Calculated properties

amorphous InGaZnO₄ quenched at 270 K/ps, O atom (bonded to 1 In, 1 Ga and 1 Zn; 4.00 Å from the defect) at interstitial H (charge -1; as a hydroxyl; nearest metals Zn at 2.5 Å, In at 2.7 Å, Ga at 2.9 Å, In at 3.0 Å and In at 3.0 Å)
functional: LAK on r2SCAN geometries
remark: such values missed their lab check; a learned potential made the glass; it may ionize in a larger cell; metals trap two of the electrons, and in HSE06 such forms are almost never as stable as charge +1
¹⁷O quadrupolar coupling constant C_Q: 5.04 MHz

amorphous In-Ga-Zn oxide (In:Ga:Zn = 2:1:1), O atom (bonded to 2 In and 1 Ga; 2.82 Å from the defect) at interstitial H (charge +1; as a hydroxyl; nearest metals In at 2.4 Å, In at 2.5 Å, Ga at 2.6 Å, In at 2.8 Å and In at 3.0 Å)
functional: r2SCAN
remark: such values missed their lab check; a learned potential made the glass
¹⁷O quadrupolar coupling constant C_Q: 4.75 MHz
η_Q: 0.42

amorphous In-Ga-Zn-O (In:Ga:Zn = 1:3:2), O atom (bonded to 1 In, 2 Ga and 1 Zn; 2.45 Å from the defect) at an O vacancy holding one H (charge +1; as H on metal; the missing O was bonded to 3 Ga and 1 Zn; nearest metals Ga at 1.8 Å, Ga at 2.2 Å, Ga at 2.3 Å, Zn at 2.3 Å and Ga at 2.9 Å)
functional: LAK on r2SCAN geometries
remark: such values missed their lab check; a learned potential made the glass
¹⁷O quadrupolar coupling constant C_Q: 1.80 MHz

non-crystalline In-Ga oxide of metal composition In:Ga = 1:1, O atom (bonded to 2 In and 1 Ga; to 2 In and 2 Ga without the defect; 2.65 Å from the defect) at an O vacancy holding one H (charge +1; as H on metal; the missing O was bonded to 2 In and 1 Ga; nearest metals Ga at 1.7 Å, In at 2.1 Å, In at 2.8 Å, Ga at 3.1 Å and Ga at 3.2 Å)
functional: LAK on r2SCAN geometries
remark: such values missed their lab check; a learned potential made the glass
¹⁷O quadrupolar coupling constant C_Q: 3.98 MHz

amorphous In-Ga-Zn oxide (In:Ga:Zn = 2:1:2), O atom (bonded to 3 In and 1 Zn; 3.07 Å from the defect) at an O vacancy (charge +2; the missing O was bonded to 1 In and 3 Zn; nearest metals Zn at 1.8 Å, Zn at 2.7 Å, In at 3.1 Å, Zn at 3.5 Å and Ga at 3.6 Å)
functional: HSE06 on r2SCAN geometries
remark: such values missed their lab check; a learned potential made the glass; includes a lasting rearrangement of the glass
¹⁷O quadrupolar coupling constant C_Q: 0.77 MHz

amorphous In-Ga-Zn-O (In:Ga:Zn = 2:2:1), O atom (bonded to 1 In and 2 Ga at 1.82 to 2.25 Å), defect-free, quenched sample 4
functional: HSE06 on r2SCAN geometries
remark: such values missed their lab check; a learned potential made the glass
¹⁷O quadrupolar coupling constant C_Q: 6.34 MHz

amorphous In-Ga-Zn oxide (In:Ga:Zn = 3:1:1), O atom (bonded to 3 In and 1 Zn at 1.96 to 2.32 Å), defect-free, quenched sample 3
functional: r2SCAN
remark: such values missed their lab check; a learned potential made the glass
¹⁷O quadrupolar coupling constant C_Q: -2.10 MHz
η_Q: 0.62

amorphous In-Ga-Zn oxide (In:Ga:Zn = 4:2:3), O atom (bonded to 2 In, 1 Ga and 1 Zn; 3.81 Å from the defect) at an O vacancy (charge 0; the missing O was bonded to 3 In and 1 Zn; nearest metals Zn at 1.8 Å, In at 2.1 Å, In at 2.6 Å, In at 2.7 Å and Ga at 3.1 Å)
functional: HSE06 on r2SCAN geometries
remark: such values missed their lab check; a learned potential made the glass
¹⁷O quadrupolar coupling constant C_Q: 1.64 MHz

amorphous In-Ga-Zn-O (In:Ga:Zn = 1:3:6), O atom (bonded to 1 Ga and 2 Zn; 3.73 Å from the defect) at interstitial H (charge -1; as a hydroxyl; nearest metals Zn at 2.5 Å, Zn at 2.5 Å, Zn at 2.6 Å, Zn at 2.8 Å and Zn at 3.0 Å)
functional: r2SCAN
remark: such values missed their lab check; a learned potential made the glass; it may ionize in a larger cell; metals trap two of the electrons, and in HSE06 such forms are almost never as stable as charge +1
¹⁷O quadrupolar coupling constant C_Q: 5.29 MHz
η_Q: 0.12

amorphous In-Ga-Zn-O (In:Ga:Zn = 4:1:1), O atom (bonded to 3 In and 1 Zn; 2.84 Å from the defect) at an O vacancy (charge +2; the missing O was bonded to 4 In; nearest metals In at 2.3 Å, In at 2.3 Å, In at 2.5 Å, In at 2.6 Å and Ga at 3.7 Å)
functional: r2SCAN
remark: such values missed their lab check; a learned potential made the glass
¹⁷O quadrupolar coupling constant C_Q: 1.94 MHz
η_Q: 0.66

amorphous In-Ga-Zn-O (In:Ga:Zn = 10:1:1), O atom (bonded to 3 In at 2.06 to 2.11 Å) (the lower in coupling of 2 such), defect-free, quenched sample 1
functional: HSE06 on r2SCAN geometries
remark: such values missed their lab check; a learned potential made the glass
¹⁷O quadrupolar coupling constant C_Q: 5.42 MHz

amorphous In-Ga-Zn-O (In:Ga:Zn = 5:1:6), O atom (bonded to 2 In, 1 Ga and 1 Zn; 3.06 Å from the defect) at an O vacancy holding one H (charge +1; as H on metal; the missing O was bonded to 3 In; nearest metals In at 2.1 Å, In at 2.3 Å, In at 2.6 Å, In at 2.9 Å and In at 3.3 Å)
functional: LAK on r2SCAN geometries
remark: such values missed their lab check; a learned potential made the glass
¹⁷O quadrupolar coupling constant C_Q: -1.28 MHz

non-crystalline In-Zn oxide of metal composition In:Zn = 1:2, O atom (bonded to 1 In and 3 Zn; 3.52 Å from the defect) at interstitial H (charge -1; as H on metal; nearest metals In at 1.9 Å, In at 1.9 Å, In at 3.1 Å, Zn at 3.1 Å and Zn at 3.2 Å)
functional: HSE06 on r2SCAN geometries
remark: such values missed their lab check; a learned potential made the glass; usually not the lowest form at this charge
¹⁷O quadrupolar coupling constant C_Q: -1.60 MHz

amorphous In-Ga-Zn-O (In:Ga:Zn = 3:1:2), O atom (bonded to 2 In and 1 Ga; 2.68 Å from the defect) at interstitial H (charge -1; as a hydroxyl; nearest metals Zn at 2.5 Å, Ga at 2.9 Å, In at 2.9 Å, Ga at 2.9 Å and In at 3.0 Å)
functional: LAK on r2SCAN geometries
remark: such values missed their lab check; a learned potential made the glass; it may ionize in a larger cell; metals trap two of the electrons, and in HSE06 such forms are almost never as stable as charge +1
¹⁷O quadrupolar coupling constant C_Q: 4.02 MHz

amorphous In-Ga-Zn-O (In:Ga:Zn = 5:1:3), O atom (bonded to 4 In at 2.13 to 2.28 Å), defect-free, quenched sample 4
functional: LAK on r2SCAN geometries
remark: such values missed their lab check; a learned potential made the glass
¹⁷O quadrupolar coupling constant C_Q: -0.96 MHz

non-crystalline Ga-Zn oxide of metal composition Ga:Zn = 1:2, O atom (bonded to 3 Ga; 3.37 Å from the defect) at an O vacancy holding two H (charge +2; as one H on metal and a hydroxyl; the missing O was bonded to 1 Ga and 3 Zn; nearest metals Ga at 1.9 Å, Zn at 1.9 Å, Zn at 2.1 Å, Zn at 2.8 Å and Zn at 3.3 Å)
functional: r2SCAN
remark: such values missed their lab check; a learned potential made the glass
¹⁷O quadrupolar coupling constant C_Q: 5.22 MHz
η_Q: 0.75

non-crystalline In-Ga oxide of metal composition In:Ga = 2:1, O atom (bonded to 4 In at 2.07 to 2.34 Å), defect-free, quenched sample 2
functional: r2SCAN with semicore states
remark: such values missed their lab check; a learned potential made the glass
¹⁷O quadrupolar coupling constant C_Q: 2.48 MHz

amorphous Ga2O3, O atom (bonded to 3 Ga; to 4 Ga without the defect; 3.39 Å from the defect) at interstitial H (charge +1; as a hydroxyl; nearest metals Ga at 2.4 Å, Ga at 2.4 Å, Ga at 2.7 Å, Ga at 2.7 Å and Ga at 2.7 Å)
functional: r2SCAN
remark: such values missed their lab check; a learned potential made the glass
¹⁷O quadrupolar coupling constant C_Q: -4.99 MHz
η_Q: 0.66

non-crystalline In-Ga oxide of metal composition In:Ga = 3:1, O atom (bonded to 2 In and 1 Ga; 3.25 Å from the defect) at an O vacancy (charge 0; the missing O was bonded to 3 In; nearest metals In at 1.8 Å, In at 2.2 Å, In at 2.3 Å, In at 2.8 Å and Ga at 3.8 Å)
functional: r2SCAN
remark: such values missed their lab check; a learned potential made the glass
¹⁷O quadrupolar coupling constant C_Q: 5.67 MHz
η_Q: 0.23